Calculated properties

MoV₃ [Fm-3m], neutral vanadium-site vacancy (v_V) (next to 8 V), simulation box of 32 atoms; mBEEF; DOS within ~0.4 eV of E_F 1.319 states/eV per atom